Simulation summary

- Os (P6₃/mmc), freestanding 0.65-nm-thick (0001)-oriented thin film, slab of 3 atomic layers, ordered H adlayer (7.7 atoms/nm²) on the top surface: PBEsol on rescaled r2SCAN geometries density of states at the Fermi energy per conductor atom 0.734 states/(eV atom)